Within r2SCAN, ZnIn in Pm-3m, No. 221 is found to have a ΔE_f of 0.2 eV per atom.
Y3Au2Al3 in P-62m, No. 189 was studied in r2SCAN, where its ΔE_f equals -0.7 eV per atom.
LaAu6Al4 in P-6m2, No. 187 was studied in r2SCAN, where its ΔE_f equals -0.6 eV per atom.
BaCu2Si in Cmcm, No. 63 was studied in r2SCAN, where its ΔE_f equals -0.2 eV per atom.
Within r2SCAN, MgCu4Zn8 in I4/m is found to have a ΔE_f of -0.1 eV per atom.
RbGd2CuSeS3 in Cmcm, No. 63 was studied in r2SCAN, where its ΔE_f equals -1.8 eV per atom.
Ba2ScMoO6 in I4/mmm, No. 139 was studied in r²SCAN+U, where its ΔE_f equals -3.1 eV per atom.
RaCdOSe in P63mc, No. 186 was studied in r²SCAN+rVV10, where its ΔE_f equals -1.8 eV per atom.
Within r²SCAN+rVV10, GeOSe in C2 is found to have a ΔE_f of -1.0 eV per atom.
CrTa2O5N in C2/m, No. 12 was studied in r²SCAN+U, where its ΔE_f equals -2.6 eV per atom.
PdSe6Cl2 in P21/c, No. 14 was studied in r²SCAN+rVV10, where its ΔE_f equals -0.3 eV per atom.
Mg3Ni4Ga in I4/mmm, No. 139 was studied in r2SCAN, where its ΔE_f equals -0.2 eV per atom.
La2Mo2C3 in P21/c, No. 14 was studied in r2SCAN, where its ΔE_f equals -0.3 eV per atom.
Within r2SCAN, Y2Ag3 in I4/mmm, No. 139 is found to have a ΔE_f of -0.3 eV per atom.
Within r²SCAN+U, Ba3Mn2V4O14F2 in C2/m is found to have a ΔE_f of -2.8 eV per atom.
Within r2SCAN, ScZr5Al2 in Pbam, No. 55 is found to have a ΔE_f of -0.3 eV per atom.
Ag4ZnCl6 in Cc was studied in r²SCAN+rVV10, where its ΔE_f equals -0.8 eV per atom.
CsCd2ScBr8 in C2/m, No. 12 was studied in r²SCAN+rVV10, where its ΔE_f equals -1.5 eV per atom.
CsCr2TiO8 in C2/m, No. 12 was studied in r²SCAN+U, where its ΔE_f equals -2.2 eV per atom.
Ti2TaAlC2 in P63/mmc, No. 194 was studied in r2SCAN, where its ΔE_f equals -0.8 eV per atom.
Sc2Pt3Al5 in Cmc21, No. 36 was studied in r2SCAN, where its ΔE_f equals -1.1 eV per atom.
NbPtZn in Immm, No. 71 was studied in r2SCAN, where its ΔE_f equals -0.6 eV per atom.
Within r2SCAN, Ba8PdSn2 in C2/m is found to have a ΔE_f of -0.5 eV per atom.
MgRh4Sn2 in R-3m, No. 166 was studied in r2SCAN, where its ΔE_f equals -0.5 eV per atom.
Within r²SCAN+U, YCrMoO6 in P-31c, No. 163 is found to have a ΔE_f of -2.6 eV per atom.
Within r²SCAN+rVV10, K2NaScBi2 in Ibam, No. 72 is found to have a ΔE_f of -0.7 eV per atom.
SrPd2Ga2 in P4/nmm, No. 129 was studied in r2SCAN, where its ΔE_f equals -0.8 eV per atom.
ScRhCu4 in F-43m was studied in r2SCAN, where its ΔE_f equals -0.3 eV per atom.
Within r2SCAN, La2Sc3In4 in P21/c is found to have a ΔE_f of -0.6 eV per atom.
Within r2SCAN, La12Pd5Sn in Immm is found to have a ΔE_f of -0.6 eV per atom.
RbK2IF8 in I-4m2, No. 119 was studied in r2SCAN, where its ΔE_f equals -2.3 eV per atom.
Within r2SCAN, TaMnIrZn in I-4m2, No. 119 is found to have a ΔE_f of -0.4 eV per atom.